According to LC-ωPBE-D3(BJ)/SMD//B3LYP-D4, the aqueous reaction in which H₂O₂ combined with HCl oxidizes the silicon–silicon bond of SiH(SiH₃)₂-SiH₃ (a molecular model of silicon) (3 additional explicit water molecules, 1 M preassociated etchant, single-step oxidation) (remark: this method missed its lab check; the change with temperature is unreliable) has a log10 k (Eyring, per bond, k in s⁻¹, 80 °C, 1 M preassociated etchant) of -12.7.

According to LC-ωPBE-D3(BJ)/SMD//B3LYP-D4, hydrolysis of the Si–N bond in the silicon nitride cluster model Si(NH₂)₂(OH)-NHSiH₃ by water in aqueous solution (no further explicit solvent waters, etchant at 1 M, associative pathway) (remark: this method missed its lab check; the change with temperature is unreliable; probably overstates the barrier, as another protonated group would leave first; ωB97M-V's Si-N barriers are far below those from measured etch rates) has a log10 k (Eyring, per bond, k in s⁻¹, 80 °C, pure water) of -1.8 and a log10 k (Eyring, per bond, k in s⁻¹, 160 °C, pure water) of 0.1.

According to LC-ωPBE-D3(BJ)/SMD//B3LYP-D4, the aqueous cleavage of the Si-O bond of Si(OH)2-O in the ring Si(OH)2O(SiH2O)2 (a cluster model of strained SiO2) by H3PO4 with H3O⁺ (3 further explicit waters, etchant at 1 mol/L, its parts already together, associative path) (remark: this method missed its lab check; the change with temperature is unreliable) has a log10 k (Eyring, per bond, k in s⁻¹, 80 °C, 1 M preassociated etchant) of 1.6 and a log10 k (Eyring, per bond, k in s⁻¹, 160 °C, 1 M preassociated etchant) of 1.6.

At the ωB97M-V/C-PCM//B3LYP-D4 level, the aqueous oxidation of the Si-Si bond of SiH2(NH2)-SiH3 (a cluster model of silicon-rich nitride) by H2O2 (multistep oxidation in 1 M etchant with 3 extra explicit solvent waters) (remark: this method missed its lab check; the change with temperature is unreliable; probably overstates the barrier, as another protonated group would leave first; probably too high, as this functional overestimates saddles with a long O-O bond) shows a log10 of the pseudo-first-order Eyring rate constant per bond in s⁻¹ at 80 °C and 1 mol/L etchant of 2.1.

According to r2SCAN-D4/SMD//B3LYP-D4, the aqueous oxidation of the Si-H bond of SiH-H on an edge of a ten-atom cage cut from silicon and capped with H, as on a (100) face (a cluster model of silicon) by ClO⁻ (multistep oxidation in 1 M etchant with 3 extra explicit solvent waters) (remark: this method missed its lab check; the change with temperature is unreliable; only the oxidant's O transfer was searched, and its Cl transfer may be much faster) has a log10 of the pseudo-first-order Eyring rate constant per bond in s⁻¹ at 80 °C and 1 mol/L etchant of 4.7.

According to ωB97M-V/C-PCM//B3LYP-D4, aqueous H₂O₂–HCl oxidation of the Ge–H bond of Ge(SiH₃)₃–H as a molecular model of SiGe (3 additional explicit water molecules, 1 M preassociated etchant, single-step oxidation) (remark: this method missed its lab check; the change with temperature is unreliable; ωB97M-V's barriers for Ge and SiGe are far above those from measured etch rates) has a log10 k (Eyring, per bond, k in s⁻¹, 80 °C, 1 M preassociated etchant) of -7.1.

At the r2SCAN-D4/SMD//B3LYP-D4 level, the aqueous SiH₂F-GeH₃ + F⁻ reaction (Si–Ge cleavage, SiGe cluster model) (3 added explicit waters, c(etchant) = 1 mol/L, along the associative path) (remark: this method missed its lab check; the change with temperature is unreliable; ωB97M-V's barriers for Ge and SiGe are far above those from measured etch rates) shows a log10 of the pseudo-first-order Eyring rate constant per bond in s⁻¹ at 80 °C and 1 mol/L etchant of 6.6.

At the PBE0-D3(BJ)/SMD//B3LYP-D4 level, the aqueous SiF₃-OSiH₃ + F⁻ reaction (Si–O cleavage, SiO₂ cluster model) (6 added explicit waters, c(etchant) = 1 mol/L, along the associative path) (remark: this method missed its lab check; the change with temperature is unreliable) shows a log10 of the pseudo-first-order Eyring rate constant per bond in s⁻¹ at 80 °C and 1 mol/L etchant of 8.4.

According to r2SCAN-D4/SMD//B3LYP-D4, the aqueous cleavage of the Hf-O bond of Hf(OH)3-OSi(OH)3 (a cluster model of a silicate of Hf) by HF (3 further explicit waters, etchant at 1 mol/L, a path on which the metal first binds the new group) (remark: this method missed its lab check; the change with temperature is unreliable; the metal has fewer neighbors than in many solids, so may react far more easily than its film; the metal may hold too few waters; ωB97M-V's barriers on metals are below measured ones; forms with a further bridge, which can be much lower, were left out) has a log10 of the pseudo-first-order Eyring rate constant per bond in s⁻¹ at 80 °C and 1 mol/L etchant of 4.8.

According to LC-ωPBE-D3(BJ)/SMD//B3LYP-D4, the cleavage of the Si–N bond of the silicon nitride cluster model Si(NH₂)₂F-NHSiH₃ by HCl in aqueous solution (3 extra explicit H2O, [preassociated etchant] = 1 M, associative mechanism) (remark: this method missed its lab check; the change with temperature is unreliable; probably overstates the barrier, as another protonated group would leave first; another of the molecules may react from a side branch more easily; ωB97M-V's Si-N barriers are far below those from measured etch rates) has a log10 k (Eyring, per bond, k in s⁻¹, 80 °C, 1 M preassociated etchant) of 1.4.

According to PBE0-D3(BJ)/SMD//B3LYP-D4, the aqueous cleavage of the Sn-O bond of Sn(CH3)(OH)2-OSn(OH)2CH3 (a cluster model of a tin-oxo resist) by H2PO4⁻ (3 further explicit waters, etchant at 1 mol/L, a path on which the metal first binds the new group) (remark: this method missed its lab check; the change with temperature is unreliable; rough, as its top isn't a saddle; the metal has fewer neighbors than in many solids, so may react far more easily than its film; the metal may hold too few waters; ωB97M-V's barriers on metals are below measured ones; forms with a further bridge, which can be much lower, were left out) has a log10 of the pseudo-first-order Eyring rate constant per bond in s⁻¹ at 80 °C and 1 mol/L etchant of 9.1 and a log10 of the pseudo-first-order Eyring rate constant per bond in s⁻¹ at 160 °C and 1 mol/L etchant of 9.7.

At the ωB97M-V/C-PCM//B3LYP-D4 level, Al–N bond cleavage in Al(OH)₂(H₂O)-NH₂ (a cluster model of AlN) by HCl in aqueous solution (with 3 extra waters treated explicitly, 1 mol L⁻¹ preassembled etchant, metal first coordinates the incoming group) (remark: this method missed its lab check; the change with temperature is unreliable; the metal has fewer neighbors than in many solids, so may react far more easily than its film; the metal may hold too few waters; ωB97M-V's barriers on metals are below measured ones) shows a log10 k (Eyring, per bond, k in s⁻¹, 80 °C, 1 M preassociated etchant) of 7.1.